## NbPtCu2 in P4/mmm
BLYP results
electronic DOS in a window of about ±0.2 eV centered on the Fermi energy: 1.242 states/eV per atom
average electron speed at the Fermi level: 2.981 10⁵ m/s

## tetragonal SnGaNaO4 in I-4
PBEsol results
lowest optical-branch frequency at the BZ center (negative for an imaginary mode): 136.8 cm-1

## rhombohedral BiYLu2O6 in R3, on the lattice of Lu2BiSbO6
HSE06 results
calculated Eg (direct): 4.618 eV

## orthorhombic YC in Cmcm, on the lattice of YB
PBEsol results
remark: without LO-TO splitting
top zone-centre optical mode: 526 cm-1